First-principles data

r2SCAN gives Hf2Ru3Sc [P4/mmm] a nearest-neighbour Hf–Ru distance of 2.75 angstrom and a nearest-neighbour Sc–Ru distance of 2.81 angstrom. r2SCAN predicts that B2SbV5 [I4/mcm] has a distance between nearest boron atoms of 1.96 angstrom, a nearest-neighbour V–B distance of 2.22 angstrom and a nearest-neighbour V–Sb distance of 2.61 angstrom. r2SCAN predicts that Cu2F9InRb3 [C2/m] has a nearest-neighbour Cu–F distance of 2.00 angstrom, a nearest-neighbour In–F distance of 2.07 angstrom and a nearest-neighbour Rb–F distance of 2.82 angstrom. r2SCAN predicts that S2SiY3 [P-3m1] has a nearest-neighbour Y–S distance of 2.79 angstrom and a nearest-neighbour Y–Si distance of 2.81 angstrom. r2SCAN predicts that Ga3Mg5Sr2 [P-4m2] has a nearest-neighbour Mg–Ga distance of 2.73 angstrom, a distance between nearest gallium atoms of 2.74 angstrom, a distance between nearest magnesium atoms of 3.04 angstrom and a nearest-neighbour Sr–Ga distance of 3.36 angstrom. r2SCAN+U predicts that Cl6MgNaTi [C2/c] has a nearest-neighbour Ti–Cl distance of 2.42 angstrom, a nearest-neighbour Mg–Cl distance of 2.49 angstrom and a nearest-neighbour Na–Cl distance of 2.82 angstrom. r2SCAN gives CrCuMnSe4 [Imma] a nearest-neighbour Cu–Se distance of 2.38 angstrom, a nearest-neighbour Mn–Se distance of 2.51 angstrom and a nearest-neighbour Cr–Se distance of 2.52 angstrom. r2SCAN+rVV10 predicts that CaCl2Hg [R-3m] has a nearest-neighbour Ca–Cl distance of 2.72 angstrom and a nearest-neighbour Hg–Cl distance of 3.78 angstrom. r2SCAN predicts that KBaScF6 [P-31c] has a nearest-neighbour Sc–F distance of 2.03 angstrom, a nearest-neighbour K–F distance of 2.60 angstrom and a nearest-neighbour Ba–F distance of 2.62 angstrom. r2SCAN+U predicts that Co3Fe8O16Zn [P-4m2] has a nearest-neighbour Co–O distance of 1.97 angstrom, a nearest-neighbour Zn–O distance of 1.97 angstrom and a nearest-neighbour Fe–O distance of 2.03 angstrom. r2SCAN gives S2Sc6SeTe3 [C2/m] a nearest-neighbour Sc–S distance of 2.57 angstrom, a nearest-neighbour Sc–Se distance of 2.72 angstrom and a nearest-neighbour Sc–Te distance of 2.90 angstrom. r2SCAN predicts that Cu2ErO2S2Y [P4mm] has a nearest-neighbour Er–O distance of 2.19 angstrom, a nearest-neighbour Y–O distance of 2.22 angstrom and a nearest-neighbour Cu–S distance of 2.39 angstrom. r2SCAN gives CuZn5 [Amm2] a nearest-neighbour Cu–Zn distance of 2.60 angstrom and a distance between nearest zinc atoms of 2.61 angstrom. r2SCAN gives InNa2O12ScSi4 [C2] a nearest-neighbour Si–O distance of 1.59 angstrom, a nearest-neighbour Sc–O distance of 2.01 angstrom, a nearest-neighbour In–O distance of 2.08 angstrom and a nearest-neighbour Na–O distance of 2.37 angstrom. r2SCAN+rVV10 predicts that AsBa6Bi2Sb [P21/c] has a nearest-neighbour Ba–As distance of 3.20 angstrom, a nearest-neighbour Ba–Sb distance of 3.37 angstrom and a nearest-neighbour Ba–Bi distance of 3.51 angstrom. r2SCAN+rVV10 predicts that AgBa4BrI2 [P2/m] has a nearest-neighbour Ag–Ba distance of 3.28 angstrom, a nearest-neighbour Ba–Br distance of 3.35 angstrom and a nearest-neighbour Ba–I distance of 3.53 angstrom. r2SCAN+U predicts that NiGaTeO6 [P-31c] has a nearest-neighbour Te–O distance of 1.93 angstrom, a nearest-neighbour Ga–O distance of 1.98 angstrom and a nearest-neighbour Ni–O distance of 2.09 angstrom. r2SCAN predicts that ScZrIn6 [P4/mmm] has a distance between nearest indium atoms of 3.16 angstrom, a nearest-neighbour Sc–In distance of 3.16 angstrom and a nearest-neighbour Zr–In distance of 3.17 angstrom. r2SCAN+rVV10 predicts that C2H12FFeN6O8S2 [C2/c] has a nearest-neighbour N–H distance of 1.01 angstrom, a nearest-neighbour C–N distance of 1.33 angstrom, a nearest-neighbour O–S distance of 1.45 angstrom and a nearest-neighbour Fe–F distance of 1.94 angstrom. r2SCAN predicts that Hf3NiPt2Zn3 [P-62m] has a nearest-neighbour Ni–Zn distance of 2.46 angstrom, a nearest-neighbour Pt–Zn distance of 2.69 angstrom and a nearest-neighbour Hf–Pt distance of 2.77 angstrom. r2SCAN predicts that Au2InSb [Pm] has a nearest-neighbour Au–In distance of 2.81 angstrom and a nearest-neighbour Au–Sb distance of 2.82 angstrom. r2SCAN+U predicts that O6ScV2Zr [P1] has a nearest-neighbour V–O distance of 1.99 angstrom, a nearest-neighbour Sc–O distance of 2.03 angstrom and a nearest-neighbour Zr–O distance of 2.03 angstrom. r2SCAN+rVV10 predicts that AcK3La2Se6 [C2/m] has a nearest-neighbour La–Se distance of 3.03 angstrom, a nearest-neighbour Ac–Se distance of 3.10 angstrom and a nearest-neighbour K–Se distance of 3.30 angstrom. r2SCAN+rVV10 gives AsSb4Te7 [P-3m1] a nearest-neighbour As–Te distance of 2.96 angstrom and a nearest-neighbour Sb–Te distance of 2.99 angstrom. r2SCAN predicts that CrSiTi [P4/nmm] has a distance between nearest chromium atoms of 2.52 angstrom, a nearest-neighbour Cr–Si distance of 2.53 angstrom and a nearest-neighbour Ti–Si distance of 2.58 angstrom. r2SCAN+rVV10 gives C8H17NO8 [P-1] a nearest-neighbour H–O distance of 0.98 angstrom, a nearest-neighbour H–N distance of 1.04 angstrom, a nearest-neighbour C–H distance of 1.09 angstrom and a nearest-neighbour C–O distance of 1.22 angstrom. r2SCAN+rVV10 gives I8Na2Pb3 [C2/m] a nearest-neighbour Na–I distance of 3.10 angstrom and a nearest-neighbour Pb–I distance of 3.14 angstrom. r2SCAN predicts that Au4InTi3 [P4/mmm] has a nearest-neighbour Ti–Au distance of 2.83 angstrom and a nearest-neighbour Au–In distance of 2.92 angstrom. r2SCAN gives Ga2NiSr2Zn [Ibam] a nearest-neighbour Ni–Ga distance of 2.44 angstrom, a nearest-neighbour Zn–Ga distance of 2.62 angstrom and a nearest-neighbour Sr–Ga distance of 3.18 angstrom. r2SCAN predicts that ordoñezite (O6Sb2Zn) has a nearest-neighbour Sb–O distance of 1.98 angstrom and a nearest-neighbour Zn–O distance of 2.06 angstrom. r2SCAN+rVV10 gives NiRb2S2 [Immm] a nearest-neighbour Ni–S distance of 2.25 angstrom and a nearest-neighbour Rb–S distance of 3.33 angstrom. r2SCAN+rVV10 predicts that Br5CaGeRb [C2/c] has a nearest-neighbour Ge–Br distance of 2.56 angstrom, a nearest-neighbour Ca–Br distance of 2.85 angstrom and a nearest-neighbour Rb–Br distance of 3.40 angstrom.